Simulation summary

According to DD-r²SCANH, Sc2(CN2)3 [P63/mcm] has a calculated VBM–CBM gap of 4.75 eV.
According to r²SCAN, Ca2 O7 Ta2 [P2₁] has an electronic contribution to the dielectric constant of 4.17, a frequency of the lowest-lying optic mode at the zone centre of 48 1/cm, a maximum zone-center phonon frequency with LO-TO splitting of 901 1/cm, an average frequency of the IR-active modes of 105 1/cm and a lattice contribution to the static permittivity of 26.0.
According to r²SCAN, C1 Ca1 N2 Th2 [P3̄m1] has a net spin moment of 0.00 μB/atom.
According to r²SCAN+rVV10, B3 O6 Y1 [Ibam] has a static ε_r of 8.1.
At the r²SCAN level, Ba1 Cs1 Ga1 Ni1 [Cmcm] shows an E_form of -0.22 eV atom⁻¹.
According to PBEsol, CaCu2Al2 [I4/mmm] (wavelength: 555, thickness: 10) has a b* of 13, a chroma in the L*a*b* color space of 13, a flat-surface solar absorptance of 27 %, a light transmittance τ_v of a layer of thickness 10 nm under daylight illumination of 34 %, a hyperbolic window width ΔE of 0.00 eV and a polarization-dependent reflectance difference (555 nm) of 5 points.
According to HSE06, Ca2 In1 Sb1 Sr2 [P2₁/m] has a calculated minimum direct energy gap of 0.06 eV.
At the r²SCAN+rVV10 level, B2 Mo1 O6 [Cm] shows a cell volume per atom of 14.8 Å^3/atom.